monoclinic zirconium dioxide, fluorine-nitrogen pair (F_O–N_O), charge +1, spin 1/2, on the O site with 3 Zr at a mean 2.09 Å and the O site with 3 Zr at a mean 2.09 Å, about C1 symmetry, nucleus: Zr with 5 O at 2.05 to 2.22 Å, 1 N at 2.13 Å and 1 F at 2.35 Å, 2.13 Å from the atom with the most spin by DD-PBE0 on HSE06 geometries (remark: this charge is never the stable one; the isotropic part is numerically unsure by about 3 MHz; the isotropic part lacks core polarization) => ⁹¹Zr isotropic hyperfine coupling constant 14.2 MHz